{"compound": "YH2(110) grown on LaSb5O12(10-14)", "method": "r2SCAN+rVV10", "shortest distance across [Å]": 1.98}
{"compound": "Al0.875In0.125As/In0.875Ga0.125As0.125P0.875, coherently strained to (001)-oriented GaAs", "method": "HSE06 + SOC", "electron barrier from the first layer into the second [eV]": -0.368, "hole barrier from the first layer into the second [eV]": -0.166, "calculated first layer's gap [eV]": 1.869, "calculated second layer's gap [eV]": 1.335}
{"compound": "GaN channel with an a-Lu0.9Zr0.1O1.55 dielectric", "method": "r2SCAN", "remark": "a learned potential made the glass", "insulator density [g/cm³]": 8.884, "insulator's optical permittivity": 3.756}
{"compound": "Os/AlGaN2(0001)", "method": "r2SCAN with HSE06 band edges", "remark": "this method failed its lab check", "electron barrier [eV]": 2.59, "hole barrier [eV]": 1.59}
{"compound": "largely disordered La3Ni–a-Al2O3 interface, with 4.5 interfacial O atoms per nm²", "method": "r2SCAN", "remark": "a learned potential made the glass; this method failed its lab check", "effective work function [eV]": 3.086}
{"compound": "Ta2Se(001) grown on AlSb(110)", "method": "r2SCAN+rVV10", "shortest distance across [Å]": 3.36, "interface dipole [eV]": -0.39}
{"compound": "Imma Zn2SnO4(010) [spinel (110)] on Fm-3m NaBr(110)", "method": "r2SCAN+rVV10 with HSE06 band edges", "valence offset (film less substrate) [eV]": 0.18, "conduction offset (film less substrate) [eV]": -2.34}
{"compound": "P21/c Pt5Se4(001) on Pm-3m SrTl(110)", "method": "r2SCAN+rVV10", "work of separation [J/m²]": 1.66, "shortest distance across [Å]": 2.79, "contact potential [eV]": 2.19}
{"compound": "Ru(0001)/SrO(001) interface", "method": "r2SCAN+rVV10", "spacing [Å]": 2.52}
{"compound": "tetragonal ZrO2(001) grown on MgO(100)", "method": "r2SCAN+rVV10", "work of separation [J/m²]": 0.92, "shortest distance across [Å]": 2.01, "interface dipole [eV]": 1.05}
{"compound": "WSe2 monolayer contacted by MoSi2(110)", "method": "r2SCAN+rVV10 with HSE06 band edges", "remark": "this method failed a lab check: a barrier's change between two contacts, against spectra", "electron barrier [eV]": 0.568, "hole barrier [eV]": 1.181}
{"compound": "MgF2(101) grown on Rh(111)", "method": "r2SCAN+rVV10", "remark": "an idealized interface; this method failed its lab check", "inverse interface capacitance with relaxed ions [m²/F]": -2.4, "added equivalent oxide thickness with relaxed ions [Å]": -0.8}